DFT results

V2AgPd5 (space group I4/mmm)
functional: vdW-DF2
remark: not the ground state
magnetic moment: 0.47 μ_B/atom

barium nickelate (space group Pm-3m)
functional: PBEsol+U
remark: doubtful
magnetic moment: 0.00 μ_B/atom

Fe3GeAl2 (space group P4/mmm)
functional: r2SCAN
remark: doubtful: it relaxed to a cell whose proportions differ from the given one's by over 8%
magnetic moment: 1.04 μ_B/atom

L21 Rh2MnSb
functional: optB86b-vdW
magnetic moment: 1.18 μ_B/atom